Calculated properties

PBEsol gives InGaSTe (space group Pm) (+2% biaxial strain in the (001) plane, other dimensions held) a lowest optical phonon frequency at Γ (imaginary shown as negative) of 40.41 cm⁻¹. PET-OMAD-S (machine-learned potential) gives Pt6CdAg3 (space group Pm) (+1.5% biaxial strain in the (010) plane) a lowest optical phonon frequency at Γ (imaginary shown as negative) of 30.95 cm⁻¹. MACE-MPA-0 (machine-learned potential) predicts that Cd4Zn2Se2Te3S (space group P1) (+2% biaxial strain in the (100) plane) has a lowest optical phonon frequency at Γ (imaginary shown as negative) of 37.78 cm⁻¹. PBEsol gives CaMg3Se4 (space group Cm) (at 3 GPa) a lowest optical phonon frequency at Γ (imaginary shown as negative) of 56.24 cm⁻¹, an orientationally averaged electronic relative permittivity εr,∞ of 5.226 and a n_avg (long-wavelength limit, mean over directions) of 2.286.